Computed values

HSE06-D3(BJ)//r2SCAN+rVV10 run on Ge(111), with one H on each top Ge atom, etch step (*Ge)GeHF2 + H2O(g) → *GeH + GeHF2(OH)(g) (H2O breaking the last Ge-Ge back bond), 1.25 nm² cell (remark: its k-points omit Γ, so the gap may be too wide) finished: theoretical HOMO–LUMO gap of the thin slab before the step, including surface states = 1.82 eV, vacuum-aligned HOMO level of the starting slab = -5.27 eV, E_LUMO − E_vac of the slab before reaction = -3.45 eV, theoretical thin-slab band gap including surface states at the transition state = 1.79 eV, theoretical HOMO–LUMO gap of the thin slab after the step (including surface states, any gaseous product removed) = 1.82 eV, highest occupied orbital energy ε_HOMO of the slab relative to E_vac (post-step, any volatile product removed) = -4.87 eV
r2SCAN+rVV10 run on silicon (100) surface in the 2×1 reconstruction with one chlorine atom at each end of every dimer, etch step Cl(g) → Cl (on the site's own Si), with the surface's Ge-Si parted (the first reaction of Cl• near the Si-Si back bond of (*Ge)(*Si)SiCl2; once the site has reacted with 1 Cl2; Ge in place of one of the site's Si neighbours), 1.18 nm² cell (remark: includes the strain of a crowded layer; its k-points omit Γ, so the gap may be too wide) finished: theoretical HOMO–LUMO gap of the thin slab before the step, including surface states = 1.49 eV, theoretical thin-slab band gap including surface states at the transition state = 0.16 eV, theoretical HOMO–LUMO gap of the thin slab with the reaction products adsorbed, including surface states = 0.80 eV
HSE06-D3(BJ)//r2SCAN+rVV10 run on β-phase Si₃N₄ (0001) surface functionalized with chlorine at 6.0 atoms/nm² and NH at 6.0 groups/nm², etch step (*N)2(*NH)SiCl + HF(g) + HF(g) → (*N)2SiClF + *NH2 + HF(g) (HF breaking the Si-N back bond (to *NH), with a second HF as the proton's relay), 1.50 nm² cell (remark: one edge is a state of the slab's back) finished: theoretical HOMO–LUMO gap of the thin slab before the step, including surface states = 4.97 eV, vacuum-aligned HOMO level of the starting slab = -7.07 eV, E_LUMO − E_vac of the slab before reaction = -2.10 eV
r2SCAN+rVV10 run on hydroxylated α-cristobalite SiO₂(101) (single silanols, 4.9 OH/nm²), reaction O-As(NMe2)2* + H2O → O-As(NMe2)(OH)* + HNMe2 (co-reactant's ligand exchange; following O-H* + As(NMe2)3 → O-As(NMe2)2* + HNMe2; the grafted As is bonded to one O of the surface), 1.63 nm² cell finished: theoretical HOMO–LUMO gap of the thin slab before reaction (including surface states) = 4.34 eV, theoretical band gap of the thin slab at the transition state (surface states included) = 4.01 eV, theoretical HOMO–LUMO gap of the thin slab after reaction (including surface states, any gaseous by-product removed) = 4.49 eV
HSE06-D3(BJ)//r2SCAN+rVV10 run on 4H-SiC(0001), with one H on each top Si atom, etch step (*C)SiF3 + HF(g) + H2O(g) → *CH + H2O(g) + SiF4(g) (HF breaking the last Si-C back bond, with H2O as the proton's relay; once the site has reacted with 2 HF), 0.98 nm² cell (remark: on the hexagonally stacked one of this polytype's two terraces) finished: theoretical HOMO–LUMO gap of the thin slab before the step, including surface states = 3.42 eV, vacuum-aligned HOMO level of the starting slab = -6.87 eV, E_LUMO − E_vac of the slab before reaction = -3.46 eV